## Ge₄Ni₂PdPt [Pm, #6], (001) in-plane biaxial strain of +0.75%
MACE-MPA-0 (machine-learned potential) results
volume: 15.4 Å³/atom

## GeSi₆Sn [Cm, #8], (010) in-plane biaxial strain of +1.6%
PET-MAD-S 1.6 (machine-learned potential) results
volume: 22.6 Å³/atom